LAK ΔSCF on r²SCAN geometries run on underdense amorphous InGaZnO4 of density 4.75 g/cm³, Ga atom (neighbours O at 1.85, 1.88 and 1.90 Å; H at 1.53 Å; nearest metal Ga at 2.97 Å; 1.53 Å from the defect) at interstitial H (charge -1; as H on metal; nearest metals Ga at 1.5 Å, In at 3.0 Å, Ga at 3.2 Å, Ga at 3.4 Å and Ga at 3.5 Å) (remark: not checked against measurements; a learned potential made the glass; usually not the lowest form at this charge; without the cell's charged background, about 0.2 eV higher per unit of positive charge) finished: core-level Ga 2p binding-energy shift (relative to its element's mean in the defect-free film) = -0.36 eV